First-principles data

* SiCl$_2$F_ads → SiClF_ads + Cl_ads on silicon-terminated TaSi$_2$(10-12): harmonic transition-state theory on optB88-vdW//rev-vdW-DF2 (remark: the same calculation in rev-vdW-DF2 missed its lab check on barriers) 200 °C forward rate constant, log10(k/s⁻¹) 10.7, 300 °C forward rate constant, log10(k/s⁻¹) 11.0, 400 °C forward rate constant, log10(k/s⁻¹) 11.3, log10 of the backward rate constant in site⁻¹ s⁻¹ at 300 °C and unit coverages 9.8
* decomposition of adsorbed CH$_2$C(C)C(C)CO to adsorbed CH$_2$C(C)CC and adsorbed CO on the Ru(0001) surface: harmonic transition-state theory on rev-vdW-DF2 (remark: this method missed its lab check on barriers) 200 °C forward rate constant, log10(k/s⁻¹) 6.9, 300 °C forward rate constant, log10(k/s⁻¹) 8.1, 400 °C forward rate constant, log10(k/s⁻¹) 8.9, log10 of the backward rate constant in site⁻¹ s⁻¹ at 300 °C and unit coverages 1.9
* surface reaction SiCl2CH2CHCH2* → SiClCH2CHCH2* + Cl* on the Si-terminated MnP-type RhSi(011) surface (axes b < a < c): harmonic transition-state theory on r2SCAN+rVV10//rev-vdW-DF2 (remark: the same calculation in rev-vdW-DF2 missed its lab check on barriers; no saddle, as the path falls straight to the products) 200 °C forward rate constant, log10(k/s⁻¹) 12.3, 300 °C forward rate constant, log10(k/s⁻¹) 12.4, 400 °C forward rate constant, log10(k/s⁻¹) 12.5, log10 of the backward rate constant in site⁻¹ s⁻¹ at 300 °C and unit coverages 8.2
* O-transfer step from adsorbed CH$_2$CHCHCH$_2$O to the Ir(211) surface, CH$_2$CHCHCH$_2$O* → CH$_2$CHCHCH$_2$* + O*: harmonic transition-state theory on r2SCAN+rVV10//rev-vdW-DF2 (remark: the same calculation in rev-vdW-DF2 missed its lab check on barriers) 200 °C forward rate constant, log10(k/s⁻¹) 0.6, 300 °C forward rate constant, log10(k/s⁻¹) 3.0, 400 °C forward rate constant, log10(k/s⁻¹) 4.6, log10 of the backward rate constant in site⁻¹ s⁻¹ at 300 °C and unit coverages -5.4
* H-transfer step from adsorbed CH$_3$CH$_2$C(O)CHCHCHCH to the Rh(111) surface, CH$_3$CH$_2$C(O)CHCHCHCH* → CH$_3$CHC(O)CHCHCHCH* + H*: harmonic transition-state theory on optB88-vdW//rev-vdW-DF2 (remark: the same calculation in rev-vdW-DF2 missed its lab check on barriers) 200 °C forward rate constant, log10(k/s⁻¹) 9.4, 300 °C forward rate constant, log10(k/s⁻¹) 10.0, 400 °C forward rate constant, log10(k/s⁻¹) 10.4, log10 of the backward rate constant in site⁻¹ s⁻¹ at 300 °C and unit coverages 6.4
* the reaction MoO2Br2* + H* → MoO2Br* + HBr* on Mo(111): harmonic transition-state theory on optB88-vdW//rev-vdW-DF2 (remark: the same calculation in rev-vdW-DF2 missed its lab check on barriers; probably too high; no saddle, and the path may rise further) log10 of the forward rate constant in s⁻¹ at 200 °C, per site at unit coverages -9.5, log10 of the forward rate constant in s⁻¹ at 300 °C, per site at unit coverages -5.2, log10 of the forward rate constant in s⁻¹ at 400 °C, per site at unit coverages -2.2, log10 of the backward rate constant in site⁻¹ s⁻¹ at 300 °C and unit coverages 10.5
* splitting of RhH(PF$_3$)$_2$* into RhH(PF$_3$)* + PF$_3$* on the mixed aluminum/rhodium-terminated RhAl(110) surface: harmonic transition-state theory on r2SCAN+rVV10//rev-vdW-DF2 (remark: the same calculation in rev-vdW-DF2 missed its lab check on barriers; no saddle, as the path falls straight to the products) 200 °C forward rate constant, log10(k/s⁻¹) 6.9, 300 °C forward rate constant, log10(k/s⁻¹) 8.0, 400 °C forward rate constant, log10(k/s⁻¹) 8.8, log10 of the backward rate constant in site⁻¹ s⁻¹ at 300 °C and unit coverages 3.3
* CH$_3$CH(CH$_3$)O* → CH$_3$CHCH$_3$* + O* step on the Al-terminated γ-TiAl(110) slab: harmonic transition-state theory on r2SCAN+rVV10//rev-vdW-DF2 (remark: the same calculation in rev-vdW-DF2 missed its lab check on barriers; the slab's lower magnetic state isn't used) 200 °C forward rate constant, log10(k/s⁻¹) 3.7, 300 °C forward rate constant, log10(k/s⁻¹) 5.5, 400 °C forward rate constant, log10(k/s⁻¹) 6.7, log10 of the backward rate constant in site⁻¹ s⁻¹ at 300 °C and unit coverages -2.5
* reaction Co(Cp)* → Co* + (Cp)* on Si-terminated CoSi2(111) precovered with 16.1 Si per nm², 1.12 nm² cell: harmonic transition-state theory on rev-vdW-DF2 (remark: this method missed its lab check on clean surfaces' barriers) 200 °C forward rate constant, log10(k/s⁻¹) -4.6, 300 °C forward rate constant, log10(k/s⁻¹) -1.6, 400 °C forward rate constant, log10(k/s⁻¹) 0.6, log10 of the backward rate constant in site⁻¹ s⁻¹ at 300 °C and unit coverages 8.9
* Ta(NH$_2$)I$_3$*-to-Ta(HI)(NH)I$_2$* step on an ε-TaN(10-11) slab terminated by N atoms: harmonic transition-state theory on r2SCAN+rVV10//rev-vdW-DF2 (remark: the same calculation in rev-vdW-DF2 missed its lab check on barriers; the barrier may be far too high, as the path may not begin at the reactant's lowest pose; only an estimate, as no saddle converged) 200 °C forward rate constant, log10(k/s⁻¹) -4.9, 300 °C forward rate constant, log10(k/s⁻¹) -1.6, 400 °C forward rate constant, log10(k/s⁻¹) 0.7, log10(k$_{rev}$/s⁻¹) at 300 °C 11.2
* dissociation of adsorbed Nb(CO)$_2$ into adsorbed Nb(CO) and CO on the Si-terminated NbSi$_2$(10-12) surface: harmonic transition-state theory on optB88-vdW//rev-vdW-DF2 (remark: the same calculation in rev-vdW-DF2 missed its lab check on barriers; the barrier may be too low, as DFT didn't follow the whole path) 200 °C forward rate constant, log10(k/s⁻¹) 5.6, 300 °C forward rate constant, log10(k/s⁻¹) 6.7, 400 °C forward rate constant, log10(k/s⁻¹) 7.5
* reaction MoOCl4* + SiH3* → MoOCl3* + SiH3Cl* on Mo/Si-terminated tetragonal MoSi2(110): harmonic transition-state theory on r2SCAN+rVV10//rev-vdW-DF2 (remark: the same calculation in rev-vdW-DF2 missed its lab check on barriers; the barrier may be too low, as DFT didn't follow the whole path) log10 of the forward rate constant in s⁻¹ at 200 °C, per site at unit coverages 9.7, log10 of the forward rate constant in s⁻¹ at 300 °C, per site at unit coverages 10.2, log10 of the forward rate constant in s⁻¹ at 400 °C, per site at unit coverages 10.6, log10 of the backward rate constant in site⁻¹ s⁻¹ at 300 °C and unit coverages 4.3